Simulation summary

Task: estimate the HSE06 result for the (100) surface of YRhAu2 (I-4m2) (6.2 Å film).
Answer: WF 3.78 eV

Task: estimate the r²SCAN+rVV10 result for a (001)-oriented surface of CaMg<sub>4</sub>Pd<sub>2</sub> (P4<sub>2</sub>/mnm) (8.8-Å-thick slab).
Answer: WF 3.72 eV

Q: What does PBEsol give for the (110) surface of Zr3Te (P4/mmm) (7.8 Å film)?
A: The WF is 3.81 eV.

Task: estimate the HSE06 result for the (100) surface of Ca2Pd2Cu (Fdd2) (7.2 Å film).
Answer: WF 3.26 eV